Computed values

When an In atom (bonded to 4 O; to 5 O without the defect; 2.27 Å from the defect) at an O vacancy (charge +2; the missing O was bonded to 2 In, 1 Ga and 1 Zn; nearest metals In at 2.3 Å, Zn at 2.4 Å, In at 2.4 Å, Ga at 2.7 Å and Zn at 3.2 Å) in a-InGaZnO4 obtained at a quenching rate of 3 K ps⁻¹ is calculated with HSE06 on r²SCAN geometries (remark: such values missed their lab check, which had only other elements; a learned potential made the glass), the quadrupole coupling C_Q of ¹¹⁵In is 397 MHz. We ran LAK on r²SCAN geometries on an In atom (bonded to 6 O; 3.28 Å from the defect) at an O vacancy holding one H (charge -1; as H on metal; the missing O was bonded to 2 In and 1 Ga; nearest metals In at 1.7 Å, In at 1.8 Å, In at 2.1 Å, In at 3.0 Å and In at 3.6 Å) in amorphous In-Ga-Zn oxide (In:Ga:Zn = 4:1:1) (remark: such values missed their lab check, which had only other elements; a learned potential made the glass; it may ionize in a larger cell; metals trap two of the electrons, and in HSE06 such forms are almost never as stable as charge +1; the sign means little, as η is near 1) and found that its quadrupole coupling C_Q of ¹¹⁵In is 215 MHz. We ran r²SCAN on an In atom (bonded to 5 O; 3.29 Å from the defect) at an O vacancy holding one H (charge +1; as H on metal; the missing O was bonded to 3 In; nearest metals In at 2.1 Å, In at 2.3 Å, In at 2.6 Å, In at 2.9 Å and In at 3.3 Å) in amorphous InGaZnO_x (In/Ga/Zn molar ratio 5/1/6) (remark: such values missed their lab check, which had only other elements; a learned potential made the glass) and found that its quadrupole coupling C_Q of ¹¹⁵In is -124 MHz and its field-gradient asymmetry η is 0.78. We ran LAK on r²SCAN geometries on an In atom (neighbours O at 2.12, 2.15, 2.20, 2.21 and 2.30 Å; nearest metal In at 3.16 Å; 3.34 Å from the defect) at an O vacancy (charge +2; the missing O was bonded to 3 In; nearest metals In at 2.0 Å, In at 2.3 Å, In at 2.7 Å, In at 3.2 Å and In at 3.3 Å) in In-Zn-O in the amorphous phase (In:Zn at. ratio 5:1) (remark: such values missed their lab check, which had only other elements; a learned potential made the glass) and found that its quadrupole coupling C_Q of ¹¹⁵In is -225 MHz and its field-gradient asymmetry η is 0.63. When an In atom (bonded to 5 O; 3.78 Å from the defect) at interstitial H (charge -1; as H on metal; nearest metals In at 1.9 Å, In at 2.1 Å, Ga at 2.2 Å, Zn at 3.0 Å and Zn at 3.1 Å) in amorphous InGaZnO_x (In/Ga/Zn molar ratio 5/1/3) is calculated with r²SCAN (remark: such values missed their lab check, which had only other elements; a learned potential made the glass; usually not the lowest form at this charge), the quadrupole coupling C_Q of ¹¹⁵In is 230 MHz and the field-gradient asymmetry η is 0.55. We ran r²SCAN on an In atom (bonded to 6 O; 3.96 Å from the defect) at an O vacancy holding one H (charge +1; as H on metal; the missing O was bonded to 3 In; nearest metals In at 1.9 Å, In at 2.2 Å, In at 2.8 Å, In at 3.3 Å and In at 3.6 Å) in amorphous InGaZnO_x (In/Ga/Zn molar ratio 10/1/1) (remark: such values missed their lab check, which had only other elements; a learned potential made the glass) and found that its quadrupole coupling C_Q of ¹¹⁵In is 164 MHz and its field-gradient asymmetry η is 0.62. When an In atom (bonded to 5 O at 2.08 to 2.23 Å) (the higher in coupling of 2 such) in amorphous form of In2O3 (pristine structure from quench run 4) is calculated with r²SCAN (remark: such values missed their lab check, which had only other elements; a learned potential made the glass), the quadrupole coupling C_Q of ¹¹⁵In is 69 MHz and the field-gradient asymmetry η is 0.60. We ran r²SCAN with semicore states on an In atom (bonded to 6 O at 2.15 to 2.27 Å) in amorphous InGaZnO_x (In/Ga/Zn molar ratio 2/1/1) (pristine structure from quench run 1) (remark: such values missed their lab check, which had only other elements; a learned potential made the glass) and found that its quadrupole coupling C_Q of ¹¹⁵In is -169 MHz. When an In atom (bonded to 5 O and 1 H; to 6 O without the defect; 2.02 Å from the defect) at an O vacancy holding two H (charge 0; as two H on metals; the missing O was bonded to 3 In and 1 Zn; nearest metals Zn at 1.9 Å, In at 2.1 Å, In at 2.2 Å, In at 2.7 Å and Zn at 3.2 Å) in amorphous In-Zn oxide (In:Zn = 1:1) is calculated with r²SCAN (remark: such values missed their lab check, which had only other elements; a learned potential made the glass), the quadrupole coupling C_Q of ¹¹⁵In is -140 MHz and the field-gradient asymmetry η is 0.37. When an In atom (bonded to 5 O; 2.83 Å from the defect) at interstitial H (charge -1; as H on metal; nearest metals Zn at 1.7 Å, In at 2.0 Å, Zn at 2.7 Å, In at 2.8 Å and In at 3.2 Å) in In-Zn-O in the amorphous phase (In:Zn at. ratio 2:1) is calculated with r²SCAN (remark: such values missed their lab check, which had only other elements; a learned potential made the glass; usually not the lowest form at this charge; the sign means little, as η is near 1), the quadrupole coupling C_Q of ¹¹⁵In is 150 MHz and the field-gradient asymmetry η is 0.90. When an In atom (bonded to 4 O and 1 H; to 5 O without the defect; 1.99 Å from the defect) at interstitial H (charge -1; as H on metal; nearest metals In at 1.9 Å, In at 2.0 Å, In at 2.7 Å, Zn at 2.9 Å and In at 3.2 Å) in amorphous In-Ga-Zn oxide (In:Ga:Zn = 3:1:1) is calculated with r²SCAN (remark: such values missed their lab check, which had only other elements; a learned potential made the glass; usually not the lowest form at this charge; includes a lasting rearrangement of the glass; the sign means little, as η is near 1), the quadrupole coupling C_Q of ¹¹⁵In is -217 MHz and the field-gradient asymmetry η is 0.95. We ran HSE06 on r²SCAN geometries on an In atom (bonded to 5 O at 2.10 to 2.30 Å) in amorphous In-Ga-Zn oxide (In:Ga:Zn = 4:2:3) (defect-free, quenched sample 6) (remark: such values missed their lab check, which had only other elements; a learned potential made the glass) and found that its quadrupole coupling C_Q of ¹¹⁵In is 226 MHz. We ran HSE06 on r²SCAN geometries on an In atom (bonded to 5 O; 3.76 Å from the defect) at an O vacancy holding one H (charge -1; as H on metal; the missing O was bonded to 1 Ga and 2 Zn; nearest metals Zn at 1.6 Å, Zn at 1.7 Å, Zn at 2.1 Å, Zn at 2.2 Å and Zn at 3.3 Å) in amorphous InGaZnO_x (In/Ga/Zn molar ratio 1/1/4) (remark: such values missed their lab check, which had only other elements; a learned potential made the glass; it may ionize in a larger cell; metals trap two of the electrons, and in HSE06 such forms are almost never as stable as charge +1; includes a lasting rearrangement of the glass; the sign means little, as η is near 1) and found that its quadrupole coupling C_Q of ¹¹⁵In is -123 MHz. When an In atom (bonded to 6 O at 2.13 to 2.33 Å) in amorphous InGaZnO_x (In/Ga/Zn molar ratio 2/2/1) (pristine structure from quench run 1) is calculated with LAK on r²SCAN geometries (remark: such values missed their lab check, which had only other elements; a learned potential made the glass; the sign means little, as η is near 1), the quadrupole coupling C_Q of ¹¹⁵In is -142 MHz.